First-principles data

According to DFT-r2SCAN, DyIr2Si2 [I4/mmm] has a resistivity ρ at 300 K of 18.5 μΩ cm.

According to DFT-r2SCAN, Ni$_2$Re [Immm, no. 71] has a shear modulus G of 127 GPa and a modulus of elasticity of 333 GPa.

According to r2SCAN+rVV10, the (110) surface of AgCd2InS4 [I-42m] has a specific surface energy of 0.58 J m⁻².

According to Boltzmann equation in r2SCAN, Y6FeSi2S14 [P3] has an off-diagonal share of the lattice thermal conductivity at 300 K from r2SCAN Boltzmann transport of 30.81 % and a mean relative phonon linewidth at 300 K (r2SCAN) of 4.0 %.